{"formula": "O vacancy near the interface of SiO₂ on the ±c polar faces of 4H-SiC", "case": "4.0 Å into a-SiO₂ from interface 1, SiO₂/4H-SiC(0001) (Si face), 2 Si neighbors", "xc": "HSE06", "remark": "one site in one model; shallow levels aren't counted", "q (stable for all E_F in the 4H-SiC gap) [e]": 0.00}